Calculated properties

orthorhombic lanthanum lutetium oxide was studied in r2SCANh, of the electrons alone, at long wavelengths, where its birefringence equals 0.051 and its refractive index equals 2.035.
wurtzite-derived Mg2SbN3 was studied in r2SCAN, of the electrons alone, at long wavelengths, where its birefringence equals 0.105 and its refractive index equals 2.233.
pseudobrookite ferric titanate was studied in HSE06, on the structure from r2SCAN+U, of the electrons alone, at long wavelengths, where its birefringence equals 0.046 and its refractive index equals 2.276. When it is measured, the refractive index is 2.39 (pseudobrookite, at 589 nm).
Within r2SCANh, of the electrons alone, at long wavelengths, cubic Y2O3 [Ia-3] is found to have a birefringence of 0.000 and a refractive index of 1.895. When it is measured, the refractive index is 1.93 (cubic, at 589 nm).
Within r2SCAN, of the electrons alone, at long wavelengths, beta-germanium diselenide is found to have a birefringence of 0.363 and a refractive index of 2.391. In experiments on GeSe2 (phase not stated), the refractive index is 2.83 (at 589 nm, middle principal value).
Sr3Fe2O5 [Immm] was studied in HSE06, on the structure from r2SCAN+U, of the electrons alone, at long wavelengths, where its birefringence equals 0.213 and its refractive index equals 2.094.
Ca3Zr2O7 [Cmcm, orthorhombic] was studied in PBE0, of the electrons alone, at long wavelengths, where its birefringence equals 0.025 and its refractive index equals 1.935.
Ge8Se7S [P-1, triclinic] was studied in r2SCAN, of the electrons alone, at long wavelengths, where its birefringence equals 0.150 and its refractive index equals 3.519.
Within PBEsol+U, on the structure from r2SCAN, of the electrons alone, at long wavelengths, MgMnTe2 [I-42d, tetragonal] is found to have a birefringence of 0.004 and a refractive index of 2.474.
Within r2SCAN, of the electrons alone, at long wavelengths, Sr3Si9B36C [R3m, rhombohedral] is found to have a birefringence of 0.065 and a refractive index of 2.953.
Tl3NbO4 [P63, hexagonal] was studied in r2SCANh, of the electrons alone, at long wavelengths, where its birefringence equals 0.047 and its refractive index equals 1.953.
strontium pyroantimonate [Imma, orthorhombic] was studied in HSE06, of the electrons alone, at long wavelengths, where its birefringence equals 0.014 and its refractive index equals 1.874.
Within r2SCAN0, of the electrons alone, at long wavelengths, Mg7Al22O40 [Cm, monoclinic] is found to have a birefringence of 0.006 and a refractive index of 1.676.
CaMgF4 [Cmc21, orthorhombic] was studied in r2SCAN, of the electrons alone, at long wavelengths, where its birefringence equals 0.026 and its refractive index equals 1.444.
NaInTe2 [I-42d, tetragonal] was studied in r2SCAN, of the electrons alone, at long wavelengths, where its birefringence equals 0.018 and its refractive index equals 2.393.
Within r2SCAN, of the electrons alone, at long wavelengths, ZnMo2O7 [P21] is found to have a birefringence of 0.104 and a refractive index of 1.768.
Within HSEsol, of the electrons alone, at long wavelengths, Ga4SnS8 [R3m, rhombohedral] is found to have a birefringence of 0.039 and a refractive index of 2.619.
K2V3O8 [P4bm, tetragonal] was studied in HSE06, on the structure from r2SCAN, of the electrons alone, at long wavelengths, where its birefringence equals 0.223 and its refractive index equals 1.780.
Within r2SCANh, of the electrons alone, at long wavelengths, Ca2LaTaO6 [Pc, monoclinic] is found to have a birefringence of 0.038 and a refractive index of 1.982.
Within r2SCAN, of the electrons alone, at long wavelengths, CeHf3O8 [P1] is found to have a birefringence of 0.053 and a refractive index of 2.315.
AgGa(SeO4)2 [C2/m] was studied in HSE06, of the electrons alone, at long wavelengths, where its birefringence equals 0.061 and its refractive index equals 1.710.
Within HSE06, on the structure from r2SCAN+U, of the electrons alone, at long wavelengths, wolframite-type manganese molybdate is found to have a birefringence of 0.223 and a refractive index of 2.351. Experiment gives MnMoO4 (C2/m) a refractive index of 2.11 (mean index, strongly birefringent).
tantala [Pmmn, orthorhombic] was studied in r2SCANh, of the electrons alone, at long wavelengths, where its birefringence equals 0.252 and its refractive index equals 2.105. In the lab, Ta2O5 (phase not stated) shows a refractive index of 2.28 (at 400 nm).
Cd2InMo3Se8 [R-3m, rhombohedral] was studied in PBEsol+U, on the structure from r2SCAN, of the electrons alone, at long wavelengths, where its birefringence equals 0.051 and its refractive index equals 3.049.